## gas-phase insertion Ti(CH3)2Cp2 + SiH2 → Ti(SiH2CH3)(CH3)Cp2
ωB97X-D3(BJ) results
net atomic charge of Ti in the product from Hirshfeld population analysis: 0.23 e
net atomic charge of Si in the product from Hirshfeld population analysis: 0.16 e